Computed values

When an Al-for-Sn substitution paired with a Nb-for-Sn substitution in tetragonal rutile tin(IV) oxide (charge +1, spin 1/2, about Cs symmetry, nucleus: Sn with 6 O at 2.03 to 2.25 Å, 2.25 Å from the atom with the most spin) is calculated with DD-PBE0 on HSE06 geometries (remark: the isotropic part lacks core polarization), the isotropic component of the tin-119 hyperfine tensor is 82.0 MHz and the axial component b of the tin-119 hyperfine tensor (A∥ = A_iso + 2b) is 5.55 MHz.